hydroxylated α-Al2O3(0001) surface with 15.3 bridging OH groups per nm², C atom (in C4H10AlO; bonded to 2 H, O and C) of the adsorbed product of the step O-AlEt2* + H2O2 → O-AlEt(OEt)* + H2O (earlier: AlEt3 monomer binds at O-H and loses Et as C2H6), coverage = 0.73/nm2 / PBEsol ΔSCF on r²SCAN+rVV10 geometries (remark: its lab check passed, but had no case like this; the product may have lower forms) / core-level C 1s binding energy (from the vacuum level of the adsorbate-free surface, calibrated to one measured line) 290.49 eV